[BEEF-vdW] (0 1 0) Sn2Te5 surface [C2/m, No. 12], 6.4-Å-thick slab (remark: doubtful: it includes the strain energy of another functional's geometry): surface energy γ = 0.3 J m⁻²
[DFT (r2SCAN)] Cd5ZnS3Se3 [Cm, No. 8], neutral Cd monovacancy (site 2 of 5), 24-atom host supercell, chemical potentials taken from the elemental phases: E_f = 3.9 eV
[hybrid DFT (HSE06)] Zr3InC [Cmcm, No. 63], Ga on the In site, on 1 of 6 sublattice sites: density of states N(E) averaged over approximately EF ± 0.4 eV = 0.470 states/eV per atom
[hybrid DFT (HSE06)] KLaTi2O6 [Amm2], Se substituting for O (site 3 of 3), 1 in 24: calculated widest gap in the density of states around EF = 3.275 eV, calculated HOMO-LUMO gap = 3.275 eV